DFT results

| Crystal | System | Theory | Remark | Thermodynamic energy threshold E_thr at 0 K [eV] |
|---|---|---|---|---|
| the gas-phase dissociative ionization e⁻ + CF3NF2 → NF2CF2 + F⁺ + 2 e⁻ | parent molecule: pentafluoromethylamine | ωB97M-V//ωB97X-D3(BJ) | - | 22.85 |
| gas-phase electron-impact dissociative ionization W(CO)5(PH3) + e⁻ → CO⁺ + W(CO)4(PH3) + 2e⁻ | - | PBE0-D3(BJ)//ωB97X-D3(BJ) | not checked against measurements | 16.06 |
| the gas-phase dissociative ionization e⁻ + SeHMe → SeH + CH3⁺ + 2 e⁻ | - | ωB97M-V//ωB97X-D3(BJ) | not checked against measurements | 12.36 |
| gas-phase dissociative electron attachment e⁻ + InCl2(NEtMe) → InCl(NEtMe) + Cl⁻ | - | PBE0-D3(BJ)//ωB97X-D3(BJ) | not checked against measurements | 0.08 |
| O⁺ fragment ion production via e⁻ + OsO2Cl2 → OsOCl2 + O⁺ + 2e⁻ in the gas phase | - | r²SCAN-D4//ωB97X-D3(BJ) | not checked against measurements | 18.84 |
| the gas-phase dissociative electron attachment e⁻ + SrF → Sr + F⁻ | - | ωB97M-V//ωB97X-D3(BJ) | not checked against measurements | 2.06 |
| gas-phase ion-pair formation e⁻ + PCl2(OSiMe3) → PCl(OSiMe3)⁺ + Cl⁻ + e⁻ | - | r²SCAN-D4//ωB97X-D3(BJ) | not checked against measurements | 7.10 |
| gas-phase ion-pair formation e⁻ + SiF(NMe2)3 → SiF(NMe2)2⁺ + NMe2⁻ + e⁻ | - | r²SCAN-D4//ωB97X-D3(BJ) | not checked against measurements | 9.52 |